{"formula": "Pt2Ti2Mg", "sg": "P4/mbm", "case": "neutral magnesium-on-titanium antisite, 30-atom simulation cell", "xc": "HSE06", "D(E) averaged from about 0.4 eV below to about 0.4 eV above EF [states/eV per atom]": 0.465}
{"formula": "Sc2ZnGa", "sg": "Fm-3m", "case": "(110) surface, 9.3 Å film", "xc": "WC", "D(E) averaged from about 0.2 eV below to about 0.2 eV above EF [states/eV per atom]": 0.920}